Computed values

We ran SCAN on copper gold antimonide (Cu₂AuSb) (F4̄3m) and found that its density of states within about 0.2 eV of the Fermi level is 0.417 states/eV per atom and its mean Fermi velocity is 5.308 10⁵ m/s.